{"formula": "low-density a-InGaZnO4 (ρ = 4.75 g/cm³)", "case": "Zn atom (neighbours O at 1.92, 2.00 and 2.08 Å; H at 1.67 Å; nearest metal Ga at 2.95 Å; 1.67 Å from the defect) at interstitial H (charge -1; as H on metal; nearest metals Zn at 1.7 Å, In at 2.1 Å, Zn at 2.9 Å, In at 2.9 Å and Ga at 3.3 Å)", "xc": "HSE06 on r2SCAN geometries", "remark": "such values missed their lab check; a learned potential made the glass; usually not the lowest form at this charge", "nuclear quadrupole coupling constant C_Q of ⁶⁷Zn [MHz]": 13.2, "EFG asymmetry parameter η": 0.79}